HISS gives the O-for-C substitution in the near-interface region of SiO$_2$ on polar-oriented 4H-SiC (0.1 Å into the amorphous SiO2 from interface 2, the C face, (000-1), of 4H-SiC against SiO2, at a site bonded to 4 Si, Fermi level at the VBM of 4H-SiC, against O2 molecules and graphite) (remark: one site in one model; not checked against measurements) a defect formation energy in charge state +2 of -4.50 eV, a defect formation energy in charge state +1 of -2.53 eV and a defect formation energy in charge state 0 of -0.39 eV.

PBEsol on rescaled r2SCAN geometries predicts that a freestanding nanowire (growth direction [100], diameter 1.01 nm) of TaC in Fm$\bar{3}$m, No. 225 (32 atoms per unit cell, composition Ta$_{16}$C$_{16}$) (remark: this method missed its lab check on elements' work functions) has a Φ of 3.76 eV.

HSE06 hybrid DFT predicts that As on Si's site next to Mg on Si's site in α-quartz SiO2 in P3221 (in its lowest form at each charge) (remark: the supercell may bias an open shell's anisotropy; not checked against measurements) has a lowest eigenvalue of the elastic dipole tensor in charge state 0 (positive for lattice expansion) of -3.1 eV, an intermediate principal elastic dipole component, charge 0 (sign convention: positive = expansive) of 2.8 eV and a largest principal value of the elastic dipole tensor in charge state 0 (positive for lattice expansion) of 12.6 eV.

PBE0-D3(BJ)//ωB97X-D3(BJ) predicts that the gas-phase dissociative ionization e⁻ + Pt(CO)3(CNMe) → Pt(CO)3 + CNMe⁺ + 2 e⁻ (CNMe: methyl isocyanide) (remark: not checked against measurements) has a thermochemical threshold E$_{th}$(0 K) of 12.13 eV.

DFT (PBEsol) predicts that a 5-atom Pd cluster on bare RuAl(110) (lowest form found, unreacted with the surface) (remark: the same calculation in r2SCAN+rVV10 missed its lab check) has a per-atom dissociation energy of the supported cluster into isolated adatoms of 0.20 eV, a single-atom removal energy, referenced to an isolated adatom on the surface of 0.40 eV, a formation energy per atom relative to the bulk metal of -0.05 eV, an average energy per atom needed to remove all atoms of the cluster from the surface to vacuum as free atoms of 4.49 eV and a reaction energy for dissociation into adsorbed fragments of 3 and 2 atoms of 0.55 eV.

DD-PBE0 on HSE06 geometries predicts that a complex of Cl at the O position and Nb at the Zr position in monoclinic ZrO$_2$ in P2$_1$/c, No. 14 (charge -1, spin 1/2, on the O site with 3 Zr at a mean 2.09 Å, about C1 symmetry, nucleus: Zr with 7 O at 2.06 to 2.30 Å, 3.4 Å from the atom with the most spin) (remark: hardly checked against measurements for such a metal; the isotropic part lacks core polarization) has a b(⁹¹Zr) (axial hf coupling, A∥ = a + 2b) of 0.49 MHz.

r2SCAN+rVV10//rev-vdW-DF2 gives the reaction MoHCp(CO)3* + O* → MoH(CO)3* + cyclo[CH(O)CHCHCHCH]* on Mo(110) precovered with 11.4 O per nm² (1.75 nm² cell) (remark: the same calculation in rev-vdW-DF2 missed its lab check on clean surfaces' barriers; a bond is so stretched that an adsorbate may be little more than its pieces; it may split as it lands; the layer rearranges into a lower form than its reference; the layer has a lower arrangement that the search missed; the barrier may be far too high, as the path may not begin at the reactant's lowest pose; only an estimate, as no saddle converged) a reaction barrier referenced to the separately adsorbed reactants of 3.90 eV.

r2SCAN with a full core hole predicts that an O atom (neighbours In at 2.15 Å (which has 6 O), In at 2.17 Å (5 O), In at 2.28 Å (6 O), In at 2.37 Å (5 O); 2.5 Å from the defect) at an O vacancy (charge +2; the missing O was bonded to 3 In; nearest metals In at 2.3 Å, In at 2.7 Å, In at 2.8 Å, Zn at 2.9 Å and Zn at 3.0 Å) in amorphous indium-zinc oxide (2:1 In:Zn) (broadening of 1 eV, energy axis shifted so the ZnO peak matches experiment) (remark: such values missed their lab check; a learned potential made the glass; includes a lasting rearrangement of the glass) has a rising-edge energy at 0.25 Mb in the O K-edge absorption spectrum of 531.11 eV, an O K-edge XAS intensity-weighted average energy (IWAE, 528–548 eV) of 538.13 eV, an O K-edge XAS peak position (1st of 3 peaks) of 533.5 eV, a hν at the 2nd of 3 O K-edge absorption maxima of 537.7 eV and an E$_{peak}$ (O K-edge absorption, peak 3 of 3) of 539.4 eV.